We ran r²SCAN+rVV10 on the reaction SiCl3* → SiCl2* + Cl* (further dissociation; following Si2Cl6 → SiCl3* + SiCl3*; the grafted Si is bonded to one O of the surface; SiCl3 = trichlorosilyl) on bare (0001) surface of α-Al₂O₃ (in-plane supercell area 1.37 nm²) and found that its R(Si-O) in the transition-state geometry, new bond is 1.66 angstrom, its R(Si-Cl) in the transition-state geometry, bond broken is 3.06 angstrom and its lower limit of the transition-state imaginary frequency is 44 1/cm.

We ran r²SCAN+rVV10 on the etch step (*Si)(*SiH)Si(OH)2 + H2O(g) + H2O(g) → (*SiH)Si(OH)3 + *SiH + H2O(g) (H2O breaking the Si-Si back bond, with a second H2O as the proton's relay; once the site has reacted with 1 H2O) on hydrogen-terminated silicon (110) with one Si-H bond per top-layer atom (A_cell = 1.25 nm²) (remark: the relay never takes the proton; the saddle covers only a later part of the step) and found that its Si-O distance at the transition state (a bond that the reaction forms) is 1.86 Å, its O-H distance at the transition state (a bond that the reaction forms) is 1.12 Å, its Si-H distance at the transition state (a bond that the reaction forms) is 1.50 Å, its transition-state O-H bond length, shorter of the two bonds broken is 1.33 angstrom, its transition-state O-H bond length, longer of the two bonds broken is 2.61 angstrom and its scissile Si–Si bond length in the transition-state geometry is 5.10 angstrom.